Computed values

LiSr2CuO4 (P4/mmm) by HISS => calculated largest energy gap near the Fermi level 2.501 eV, calculated energy gap between occupied and unoccupied states 2.501 eV
ZnSiO3 ilmenite, Rh-on-Si substitution (Rh_Si), 1 out of 8 by LC-ωPBE (remark: doubtful: the run may have ended in a false, metastable or unconverged electronic or spin state) => calculated largest energy gap near the Fermi level 6.318 eV, calculated energy gap between occupied and unoccupied states 0.000 eV